With ωB97M-V/SMD//B3LYP-D4, we obtain for transition state 1 of the SiF₃-OSiH₃ + HF₂⁻ reaction in water (Si–O scission, cluster model of SiO₂) (6 further explicit waters, etchant at 1 mol/L, associative path; at this point: Si-F forms and H transfer) a Wiberg bond index of the Si–O bond to the leaving group of 0.77, an IAO atomic charge at the Si centre of 2.09 e, a net atomic charge of the leaving O from IAO population analysis of -1.01 e and a Si-F Wiberg bond order (forming bond) of 0.14. Calculations on the first transition state in the aqueous cleavage of the Si-O bond of Si(OH)2-O in the ring Si(OH)2O(SiH2O) (a cluster model of strained SiO2) by HF with HCl (3 further explicit waters, etchant at 1 mol/L, its parts already together, associative path; at this point: Si-F forms) with ωB97M-V/SMD//B3LYP-D4 yield a Wiberg bond index of the Si–O bond to the leaving group of 0.65, an IAO atomic charge at the Si centre of 1.92 e, a net atomic charge of the leaving O from IAO population analysis of -1.05 e and a Si-F Wiberg bond order (forming bond) of 0.11. Calculations on the first transition state in the aqueous cleavage of the Si-O bond of Si(OH)3-OCH3 (a cluster model of deposited SiO2) by H3PO4 (3 further explicit waters, etchant at 1 mol/L, associative path; at this point: Si-O forms) with ωB97M-V/SMD//B3LYP-D4 yield a Wiberg bond index of the Si–O bond to the leaving group of 0.63, an IAO atomic charge at the Si centre of 1.89 e, a net atomic charge of the leaving O from IAO population analysis of -0.72 e and a Si-O Wiberg bond order (forming bond) of 0.27. Calculations on the first transition state in the aqueous cleavage of the Si-O bond of Si(OH)2-O in the ring Si(OH)2O(SiH2O)3 (a cluster model of SiO2) by two HF (3 further explicit waters, etchant at 1 mol/L, its parts already together, associative path; at this point: Si-F forms) with ωB97M-V/SMD//B3LYP-D4 yield a Wiberg bond index of the Si–O bond to the leaving group of 0.71, an IAO atomic charge at the Si centre of 1.91 e, a net atomic charge of the leaving O from IAO population analysis of -1.01 e and a Si-F Wiberg bond order (forming bond) of 0.22. Calculations on the first transition state in the aqueous cleavage of the Si-O bond of SiH2(GeH3)-OH (a cluster model of SiGe) by water (3 further explicit waters, in pure water, associative path; at this point: Si-O forms and 2 H transfers) with ωB97M-V/SMD//B3LYP-D4 yield a Wiberg bond index of the Si–O bond to the leaving group of 0.49, an IAO atomic charge at the Si centre of 0.94 e, a net atomic charge of the leaving O from IAO population analysis of -0.92 e and a Si-O Wiberg bond order (forming bond) of 0.47. With ωB97M-V/SMD//B3LYP-D4, we obtain for the second intermediate species formed as HF splits the silicon–oxygen bond of Si(OH)F₂-OSiH₃ (a cluster mimicking SiO₂) in aqueous solution (6 further explicit waters, etchant at 1 mol/L, associative path; at this point: adduct) a Wiberg bond index of the Si–O bond to the leaving group of 0.42, an IAO atomic charge at the Si centre of 2.02 e and a net atomic charge of the leaving O from IAO population analysis of -0.87 e. With ωB97M-V/SMD//B3LYP-D4, we obtain for the third transition state in the aqueous cleavage of the Si-O bond of Si(OH)2F-OH by acid hydrolysis with H3O⁺ (3 further explicit waters, etchant at 1 mol/L, associative path; at this point: H transfer) a Wiberg bond index of the Si–O bond to the leaving group of 0.37, an IAO atomic charge at the Si centre of 1.95 e and a net atomic charge of the leaving O from IAO population analysis of -0.69 e. Calculations on the intermediate in the aqueous cleavage of the Si-O bond of Si(OH)3-OC(O)CH3 (a cluster model of deposited SiO2) by H3PO4 (3 further explicit waters, etchant at 1 mol/L, associative path; at this point: adduct) with ωB97M-V/SMD//B3LYP-D4 yield a Wiberg bond index of the Si–O bond to the leaving group of 0.45, an IAO atomic charge at the Si centre of 1.88 e and a net atomic charge of the leaving O from IAO population analysis of -0.66 e. With ωB97M-V/SMD//B3LYP-D4, we obtain for the intermediate in the aqueous cleavage of the Si-O bond of Si(OH)2F-OH by OH⁻ (3 further explicit waters, etchant at 1 mol/L, associative path; at this point: adduct) a Wiberg bond index of the Si–O bond to the leaving group of 0.57, an IAO atomic charge at the Si centre of 1.91 e and a net atomic charge of the leaving O from IAO population analysis of -0.91 e. With ωB97M-V/SMD//B3LYP-D4, we obtain for the third transition state in the aqueous cleavage of the Si-N bond of Si(NH2)2(OH)-NHSiH3 (a cluster model of silicon nitride) by HF with acetic acid (3 further explicit waters, etchant at 1 mol/L, its parts already together, associative path; at this point: Si-O forms) a Si-O Wiberg bond order (forming bond) of 0.11. With ωB97M-V/SMD//B3LYP-D4, we obtain for TS-4 in the aqueous OH⁻ etching of SiO₂, modelled as Si-O bond cleavage in the SiF₃-OSiH₃ cluster (4 further explicit waters, etchant at 1 mol/L, associative path; at this point: H transfer) a Wiberg bond index of the Si–O bond to the leaving group of 0.43, an IAO atomic charge at the Si centre of 1.92 e and a net atomic charge of the leaving O from IAO population analysis of -0.92 e. Calculations on the intermediate minimum on the reaction profile for Si–O scission by the F⁻ anion in the water-solvated SiO₂ model cluster Si(OH)₂F-OSiH₃ (4 further explicit waters, etchant at 1 mol/L, associative path; at this point: adduct) with ωB97M-V/SMD//B3LYP-D4 yield a Wiberg bond index of the Si–O bond to the leaving group of 0.67, an IAO atomic charge at the Si centre of 1.95 e and a net atomic charge of the leaving O from IAO population analysis of -1.03 e.